DFT results

BaFe₃O₉Sr₂ (No. 164) was studied in PBEsol, where its N(E) within ~0.4 eV of E_F equals 0.242 states/eV per atom, its spin polarization near the Fermi level equals -31.47 %, its frequency of the highest optical mode at Γ in the computed cell equals 505.0 cm-1, its largest single-site spin moment (m_max) equals 2.717 Bohr magnetons and its ΔE_mix vs. Pm3̄m BaFeO₃ and Pm3̄m SrFeO₃ equals 5.357 meV atom⁻¹.
Within r2SCAN+SOC, Ge substituting for Mo in γ-MoC (P-6m2) (1 in 18) is found to have a N(E) within ~0.4 eV of E_F of 0.278 states/eV per atom.
Within HSE06, Al₂Pd (No. 62) is found to have a N(E) within ~0.4 eV of E_F of 0.189 states/eV per atom.
Within r2SCAN+rVV10+SOC, the neutral N interstitial (Nᵢ) in InMg₁₄Sn (No. 123) (simulation box of 32 atoms) is found to have a N(E) within ~0.4 eV of E_F of 0.372 states/eV per atom.
Within PBEsol, a neutral Ge-on-Si antisite defect (Ge_Si) in Ge₃SiTi₂ (No. 21) (simulation box of 36 atoms) is found to have a N(E) within ~0.4 eV of E_F of 0.385 states/eV per atom.
Al₃PdZr₂ (No. 166) was studied in MS-PBEl, where its N(E) within ~0.4 eV of E_F equals 0.827 states/eV per atom.
A neutral Zn-on-Ni antisite defect (Zn_Ni) in CaNiSrZn (No. 160) (simulation box of 28 atoms) was studied in PBEsol, where its N(E) within ~0.4 eV of E_F equals 0.698 states/eV per atom.
Within LDA, Te on the Sb site (Te_Sb) in AsGa₄N₂Sb (No. 115) (1-in-4 replacement) (remark: doubtful) is found to have a N(E) within ~0.4 eV of E_F of 0.187 states/eV per atom.
A neutral V vacancy in HfZrV4 (F-43m) (24-atom cell) was studied in r2SCAN, where its N(E) within ~0.4 eV of E_F equals 1.710 states/eV per atom.
A neutral vacancy on the Al sublattice (V_Al) in AlMg₅Pd (No. 123) (simulation box of 56 atoms) was studied in LDA, where its N(E) within ~0.4 eV of E_F equals 0.368 states/eV per atom.
Within PBEsol, In₃Zn₃Zr₂ (No. 47) is found to have a N(E) within ~0.4 eV of E_F of 0.285 states/eV per atom.
Within PBEsol, Ir on the Cr site (Ir_Cr) in alpha-Cr₂Ti (1-in-16 replacement) is found to have a N(E) within ~0.4 eV of E_F of 0.732 states/eV per atom.